Calculated properties

[HSE06 ΔSCF on r²SCAN+rVV10 geometries] α-cristobalite SiO2(101) with 4.9 Q³ silanols/nm², C atom (in C4H10AlO3; bonded to 2 H, C and Al) of the adsorbed product of the step O-AlEt2* + O3 → O-AlEt(OOOEt)* (earlier: AlEt3 monomer binds at O-H and loses Et as C2H6), adsorption density 0.61 nm⁻² (remark: not checked against measurements; the product may have lower forms): binding-energy shift ΔEB of the C 1s level relative to C with 2 H, C and Al as neighbors in gaseous Et3Al = -0.39 eV
[r²SCAN+rVV10] fluorinated m-HfO2(-111) slab with 18.3 F atoms per nm² of surface, F atom (bonded to W, and to Hf of the surface) of intact adsorbed WF6, adsorption density 0.76 nm⁻² (remark: the surface is metastable, as it has a lower form; a bond of the surface opens): fluorine–tungsten bond length = 1.91 Å, F–Hf bond length to the surface = 2.40 Å, vertical offset Δz from the highest non-H atom of the pre-adsorption surface = 0.1 Å
[transition-state theory on HSE06-D3(BJ)//r²SCAN+rVV10 with a ωB97M-V cluster correction] β-Si3N4(0001) with 6.0 NH2 and 6.0 NH per nm², reaction N-GaMe2* + NH3 + NH3 → N-GaMe(NH2)* + CH4 + NH3 (co-reactant's ligand exchange; following N-H* + GaMe3 → N-GaMe2* + CH4; the grafted Ga is bonded to one N and one NH2 of the surface), 1.50 nm² cell (remark: r2SCAN+rVV10 missed its lab check on barriers): decadic logarithm of the unimolecular rate constant (s⁻¹) for reaction of the adsorbed complex at 100 °C = -13.7, decadic logarithm of the unimolecular rate constant (s⁻¹) for reaction of the adsorbed complex at 200 °C = -8.6, decadic logarithm of the unimolecular rate constant (s⁻¹) for reaction of the adsorbed complex at 300 °C = -5.2, decadic logarithm of the unimolecular rate constant (s⁻¹) for reaction of the adsorbed complex at 400 °C = -2.8
[DD-PBE0 on HSE06 geometries] elemental silicon (Si), defect pair of the nitrogen interstitial and sulfur at a substitutional site, charge 0, spin 1/2, about Cs symmetry, nucleus: Si with 1 S at 2.34 Å and 3 Si at 2.34 to 2.36 Å, with the most spin, mean of 2 alike (remark: the cell is far too small for this state): site spin magnetisation (Voronoi-cell integration) = 0.081 electrons
[r2SCAN meta-GGA] aluminium nitride (AlN) (P63mc), beryllium interstitial at an a-type edge dislocation threading along [0001], Burgers vector 1/3⟨11-20⟩, line along [0001], glide plane (1-100), core structure: 4 ring, one defect per 10.0 Å of line: dNN(Be), bulk, q = +2 = 1.66 Å, net charge on the beryllium atom from Löwdin population analysis, for the bulk defect with total charge +2 = 1.62 e
[r²SCAN+rVV10] bare amorphous Al2O3, C atom (bonded to H and 2 C; C-C 1.39 Å) of intact adsorbed pyridine, coverage 0.90 per nm² (remark: one small patch, and a learned potential made the glass; a bond of the surface opens): carbon–hydrogen bond length = 1.08 Å, vertical offset Δz from the highest non-H atom of the pre-adsorption surface = 2.9 Å
[ωB97M-V//ωB97X-D3(BJ)] gas-phase dissociative electron attachment e⁻ + Te(NEt2)(OH) → Te(OH)⁻ + NEt2 (remark: not checked against measurements): thermochemical threshold Eth(0 K) = 0.15 eV
[r²SCAN on HSE06 geometries] 4H-carborundum (P63mc), platinum incorporated on the silicon sublattice, 4H polytype, charge -1, spin 3/2, on the hexagonal site of Si, about C3v symmetry, nucleus: C with 4 Si at 1.87 to 1.90 Å, 4.8 Å from the atom with the most spin, mean of 3 alike: site spin magnetisation (Voronoi-cell integration) = 0.017 electrons